[LAK on r2SCAN geometries] melt-quenched amorphous InGaZnO₄ (quench rate 3 K/ps), O atom (bonded to 2 In and 2 Ga; 3.08 Å from the defect) at an O vacancy (charge 0; the missing O was bonded to 3 In; nearest metals In at 1.9 Å, In at 2.0 Å, In at 2.1 Å, Zn at 2.9 Å and Ga at 3.4 Å) (remark: such values missed their lab check; a learned potential made the glass): quadrupole coupling C_Q of ¹⁷O = -3.68 MHz